short-circuited metal-insulator-metal stack (metal: Pt(111), insulator: wurtzite Al0.67Sc0.33N(0001)), 8 cation planes thick, ordered alloy with zigzag chains of the rarer cation, fcc Pt strained to fit the film, abrupt single-domain model, with 1/3 N added for each outermost cation at its top interface, polarized away from the top interface
functional: r2SCAN+rVV10
remark: not checked against measurements
Δ(E_CBM − E_F) at the top interface relative to the stoichiometric termination: 0.40 eV

amorphous InGaZnO4 (cooled at 270 K/ps), O atom (bonded to 1 Ga and 3 Zn at 1.88 to 2.11 Å), defect-free, quenched sample 8
functional: r2SCAN with semicore states
remark: such values missed their lab check; a learned potential made the glass
nuclear quadrupole coupling constant C_Q of ¹⁷O: -1.66 MHz